Computed values

At the PBEsol level, the solute Si on the (110) surface of W (Im-3m) (unreconstructed, with the step along [1-11], on the vicinal (5 4 -1) surface with terraces 11.6 Å wide, one Si per 8.2 Å of step, with Si as an adatom on the terrace) shows a vertical distance above the unrelaxed terrace plane of 1.72 Å and a d_min(Si-W) of 2.43 Å.
According to PBEsol, adsorbed atomic Br on the (0001) surface of Ru (P6_3/mmc) (unreconstructed, with the B step (close-packed, with a triangular microfacet), on the vicinal (01-19) surface with terraces 10.5 Å wide on average, between A and B steps in turn, one Br per 8.1 Å of step, with Br in the terrace's middle, in an fcc hollow, bonded to 3 Ru of the terrace) has a vertical distance above the unrelaxed terrace plane of 1.98 Å and a d_min(Br-Ru) of 2.55 Å.
According to PBEsol, the solute Pt on the (100) surface of Cu (Fm-3m) (unreconstructed, with the step along [011], on the vicinal (9 -1 1) surface with terraces 11.4 Å wide, one Pt per 7.6 Å of step, with Pt as an adatom on the terrace) has a vertical distance above the unrelaxed terrace plane of 1.60 Å and a d_min(Pt-Cu) of 2.44 Å.
At the PBEsol level, adsorbed atomic O on the (111) surface of Ir (Fm-3m) (unreconstructed, with the B step (close-packed, with a triangular microfacet), on the vicinal (332) surface with terraces 12.5 Å wide, one O per 8.1 Å of step, with O in the terrace's middle, in an hcp hollow, bonded to 3 Ir of the terrace) shows a vertical distance above the unrelaxed terrace plane of 1.25 Å and a d_min(O-Ir) of 2.04 Å.